When C-site Co in 3C-carborundum (F-43m, #216) is calculated with DD-RSH-CAM, the nearest-neighbour Co–Si distance, charge state -1 is 2.16 Å and the displacement of Co from the lattice site in charge state -1 is 0.57 Å. We ran r²SCAN on a Co interstitial in FeSi-type ruthenium monosilicide (P213, #198) and found that its nearest-neighbour Co–Si distance, charge state +1 is 2.05 Å and its nearest-neighbour Co–Si distance, charge state -1 is 2.04 Å. When Si-site Co in GeSi3 (P-4m2, #115) (an ordered alloy, on the 1c site with 4 Si neighbours at a mean 2.36 Å) is calculated with r²SCAN, the nearest-neighbour Co–Si distance, charge state +1 is 2.22 Å, the displacement of Co from the lattice site in charge state +1 is 0.12 Å, the nearest-neighbour Co–Si distance, charge state 0 is 2.22 Å and the displacement of Co from the lattice site in charge state 0 is 0.04 Å. When a Co interstitial in diamond cubic elemental silicon is calculated with DD-RSH-CAM, the nearest-neighbour Co–Si distance, charge state +1 is 2.40 Å and the nearest-neighbour Co–Si distance, charge state 0 is 2.40 Å. When a Co interstitial in zincblende GeSi is calculated with r²SCAN, the nearest-neighbour Co–Si distance, charge state +1 is 2.40 Å.